First-principles data

* Zr₃Ni₂CuAl₃ (P-62m): r2SCAN meta-GGA quadrupole coupling size (Ni) 11.4 MHz, highest NQR line (Ni) 5.70 MHz, field gradient Vzz (Cu) 1.40 ×10²¹ V/m², field gradient's asymmetry (Cu) 0.00, quadrupole coupling size (Cu) 7.45 MHz, highest NQR line (Cu) 3.73 MHz
* PdCuIn4 (I422): r2SCAN meta-GGA permittivity at 633 nm (ε1) -13, permittivity at 633 nm (ε2) 20
* YPd₂Ge₂ (P4/nmm): r2SCAN meta-GGA mean Bader charge (Y) 1.79 e, mean Bader charge (Pd) -0.83 e, mean Bader charge (Ge) -0.07 e
* LaBi2O4Se (P4/mmm): r2SCAN meta-GGA magnetic moment 0.12 μB per atom
* GaTeF (Pm): r2SCAN+rVV10 shifted to the HSE06 gap onset of direct absorption at 1 per μm 2.97 eV, calculated onset above band gap 0.09 eV, onset of direct absorption at 10 per μm 3.58 eV, direct absorption at 589 nm 0.00 per μm, efficiency of an ideal solar cell 0.5 μm thick by direct absorption 4.6 %
* Ti₂Cu₃Al (P6₃/mmc): r2SCAN meta-GGA mean Bader basin volume (Ti) 12.0 Å³, mean Bader basin volume (Cu) 16.5 Å³, mean Bader basin volume (Al) 10.0 Å³
* ScRhPdAl (F-43m): r2SCAN meta-GGA (remark: elastically unstable) elastic constant (C11) 151 GPa, elastic constant (C12) 163 GPa, elastic constant (C44) 69.0 GPa
* Ta2Al4C5 (R-3m): r2SCAN meta-GGA (remark: metallic, and in good metals electrons carry most of the heat) bulk over shear modulus 1.45, longitudinal sound speed 7.73 km/s, transverse sound speed 4.63 km/s, mean sound speed 5.13 km/s, Debye temperature 682 K, minimum lattice thermal conductivity 1.9 W/(m K)
* SbAsO4 (P21/m): r2SCAN+rVV10 electron mass within layers 0.87 m_e, electron density of states mass 2.9 m_e, effective density of conduction states at 300 K 1.3e+20 per cm³, distance to the next conduction band 0.00 eV, hole mass 0.99 m_e, hole mass within layers 0.90 m_e
* TiRh₆Al (P4/mmm): r2SCAN meta-GGA reflectance (450 nm) 66 %, reflectance (550 nm) 68 %, reflectance (633 nm) 69 %, reflectance (650 nm) 69 %
* Ba₂CeNpS₆ (P2₁/c): r2SCAN+rVV10 magnetisation 0.13 T
* Ra₃OsO₇ (P4/mbm): r2SCAN + spin-orbit coupling valence spin splitting 0.00 meV, valence spin splitting coefficient α 0.00 eV Å, conduction spin splitting 0.00 meV, conduction spin splitting coefficient α 0.00 eV Å
* MgMnBr₆ (P-31m): r2SCAN+U+rVV10 calculated band gap 0.34 eV
* NiCo₂RhO₆ (R3): HSE06 hybrid DFT calculated least direct gap 0.37 eV
* CaLa₂Pt₄Ge₃ (P-4m2): r2SCAN meta-GGA colour CIELAB (L*) 70, colour CIELAB (a*) 5, colour CIELAB (b*) -3, colour CIELAB (C*) 5
* KSrB₅O₉ (P2₁/c): r2SCAN meta-GGA elastic constant (C44) 14.6 GPa, elastic constant (C55) 38.8 GPa, elastic constant (C66) 23.7 GPa, elastic constant (C15) -5.9 GPa, elastic constant (C25) -3.9 GPa, elastic constant (C35) -4.3 GPa
* CaSn₂F₆ (P-1), Mössbauer hyperfine parameters of 119Sn: r2SCAN+rVV10 mean isomer shift against CaSnO3 or SnO2 3.22 mm/s
* Rb₂FeCrF₆ (I4/mmm): r2SCAN+U electron density of states mass 3.9 m_e, effective density of conduction states at 300 K 1.9e+20 per cm³, distance to the next conduction band of its spin 0.48 eV, hole mass 5.4 m_e, hole density of states mass 6.5 m_e, effective density of valence states at 300 K 4.1e+20 per cm³
* Li₂AuVO₂ (P-3m1): r2SCAN meta-GGA states at the Fermi level per eV per atom of its element (Au 5d) 0.081, states at the Fermi level per eV per atom of its element (V 3d) 1.25, states at the Fermi level per eV per atom of its element (O 2p) 0.12
* ScAg₂Sb (P4/mmm): r2SCAN meta-GGA field gradient Vzz (Sb) 35.9 ×10²¹ V/m², field gradient's asymmetry (Sb) 0.00, quadrupole coupling size (Sb) 472 MHz, highest NQR line (Sb) 142 MHz
* Cu₂MnGeS₄ (Pmn2₁): r2SCAN meta-GGA hole mass (along a) 0.87 m_e, hole mass (along b) 2.5 m_e, hole mass (along c) 2.7 m_e
* Mg2ZnBi2 (Ibam): r2SCAN+rVV10 bulk modulus 45 GPa
* YMg3Ag2 (C2/m): r2SCAN meta-GGA plasma frequency 4.33 eV, rms Fermi velocity 5.32 ×10⁵ m/s, resistivity times mean free path 15.5 ×10⁻¹⁶ Ω m², lowest plasma frequency 3.52 eV, highest plasma frequency 5.41 eV, resistivity times mean free path along best axis 10.5 ×10⁻¹⁶ Ω m²
* Pd₃Bi (Pmma): r2SCAN meta-GGA resistivity times mean free path along worst axis 26.7 ×10⁻¹⁶ Ω m²